Compound & Symmetry & Theory & Remark & Excess enthalpy over a mechanical mixture of Fm$\bar{3}$m CdSe and Fm$\bar{3}$m HgSe [meV per atom] \\
\hline
CdHgSe2 & P4/mmm & HSE06 & doubtful & 2.526 \\